With r2SCAN, we obtain for triclinic Ga2O6RhSc in P-1 a calculated least direct gap of 1.65 eV.

With r2SCAN, we obtain for SrOs3PtSb12 in R-3 a volume of 24.4 Å³ per atom.

With r2SCAN, we obtain for a (021)-oriented orthorhombic Ge3Hf4O16Rb4 surface in Pba2 (remark: perhaps lowered by a distortion) a surface energy of 0.83 J/m².

With r2SCAN+rVV10, we obtain for ScGe2SbTe6 in R3 (temperature: 300) a lattice thermal conductivity in its best direction at 300 K by the Boltzmann equation in r2SCAN of 4.09 W/(m K), a mean lattice thermal conductivity with one isotope of each element at 300 K by the Boltzmann equation in r2SCAN of 3.11 W/(m K), a share of the heat-carrying phonons' scattering that is by four-phonon collisions at 300 K by the Boltzmann equation in r2SCAN of 7.0 %, a free path beyond which half of the heat is carried at 300 K by the Boltzmann equation in r2SCAN of 60.3 nm, a lattice thermal conductivity along a at 300 K by the Boltzmann equation in r2SCAN of 4.09 W/(m K) and a lattice thermal conductivity along b at 300 K by the Boltzmann equation in r2SCAN of 4.09 W/(m K).